## orthorhombic GeSi₇Sn₂ (space group Imm2, orthorhombic)
DFT-PBEsol results
E_form: 0.1 eV per atom

## C₂GeTi₃ MAX phase
DFT-PBEsol results
E_form: -0.9 eV per atom